monoclinic AgIrNd2 [P2_1/m, #11], (20-1) surface plane
functional: GGA-PBEsol
surface energy per unit area: 0.97 J m⁻²

Sr3NiIrO6 [R-3c]
functional: r2SCAN meta-GGA
remark: the magnetic order is undecided
magnetic moment: 0.00 Bohr magnetons per atom